Computed values

formula, symmetry, theory, volume per atom [Å3/atom]
AgAlSe2O8, C2/m, PBEsol, 13.1